When Hf0.5Zr0.5O2 (polar orthorhombic Pca2₁) doped with Mg on 3.12% of the cation sublattice and charge-balanced by vacancies on 1.56% of O sites ((111) layer biaxially strained by -2%, one Zr16Hf15MgO63 quasirandom cell, no configurational averaging) is calculated with r2SCAN+rVV10, the Q_Bader(Mg), mean is 1.77 e, the Q_Bader(Hf), mean is 2.72 e, the Q_Bader(Zr), mean is 2.69 e and the Q_Bader(O), mean is -1.36 e.
When HfO2 (polar orthorhombic Pca2₁) doped with Mg on 6.25% of the cation sublattice and charge-balanced by vacancies on 3.12% of O sites ((001) layer biaxially strained by +2%, one Hf30Mg2O62 quasirandom cell, no configurational averaging) is calculated with r2SCAN+rVV10, the Q_Bader(Mg), mean is 1.77 e, the Q_Bader(Hf), mean is 2.73 e and the Q_Bader(O), mean is -1.38 e.
We ran r2SCAN+rVV10 on magnesium-doped Hf0.5Zr0.5O2, antipolar orthorhombic phase (Pbca), 3.12% of cation sites doped, 1.56% of oxygen sites vacant as compensation (zero pressure, one Zr16Hf15MgO63 SQS) and found that its Q_Bader(Mg), mean is 1.77 e, its Q_Bader(Hf), mean is 2.73 e, its Q_Bader(Zr), mean is 2.69 e and its Q_Bader(O), mean is -1.36 e.
When ZrO2 (polar orthorhombic Pca2₁) doped with Mg on 3.12% of the cation sublattice and charge-balanced by vacancies on 1.56% of O sites ((001) layer biaxially strained by +1%, one Zr31MgO63 quasirandom cell, no configurational averaging) is calculated with r2SCAN+rVV10, the Q_Bader(Mg), mean is 1.77 e, the Q_Bader(Zr), mean is 2.69 e and the Q_Bader(O), mean is -1.35 e.
We ran r2SCAN+rVV10 on Hf0.5Zr0.5O2 (polar orthorhombic Pca2₁) doped with Mg on 6.25% of the cation sublattice and charge-balanced by vacancies on 3.12% of O sites ((111) layer biaxially strained by +2%, one Hf15Zr15Mg2O62 quasirandom cell, no configurational averaging) and found that its Q_Bader(Mg), mean is 1.77 e, its Q_Bader(Hf), mean is 2.73 e, its Q_Bader(Zr), mean is 2.69 e and its Q_Bader(O), mean is -1.37 e.
When tetragonal (P42/nmc) Hf0.5Zr0.5O2 with Mg on 6.25% of the cation sites and compensating vacancies on 3.12% of the O sites (stress-free, one quasi-random Hf15Zr15Mg2O62 cell) is calculated with r2SCAN+rVV10 (remark: the tetragonal cell is distorted, and is tetragonal only on average), the Q_Bader(Mg), mean is 1.77 e, the Q_Bader(Hf), mean is 2.73 e, the Q_Bader(Zr), mean is 2.70 e and the Q_Bader(O), mean is -1.37 e.
We ran r2SCAN+rVV10 on HfO2 (polar orthorhombic Pca2₁) doped with Mg on 3.12% of the cation sublattice and charge-balanced by vacancies on 1.56% of O sites (film constrained in plane to the (001) net of the polar phase, biaxially strained by +3%, own lowest-energy orientation, alloy modeled by one Hf31MgO63 SQS) and found that its Q_Bader(Mg), mean is 1.77 e, its Q_Bader(Hf), mean is 2.73 e and its Q_Bader(O), mean is -1.37 e.
When wurtzite ZnO alloyed with Mg at 58.3% of the cation sites (zero pressure, one Mg28Zn20O48 SQS) is calculated with r2SCAN+rVV10, the Q_Bader(Mg), mean is 1.73 e, the Q_Bader(Zn), mean is 1.27 e and the Q_Bader(O), mean is -1.54 e.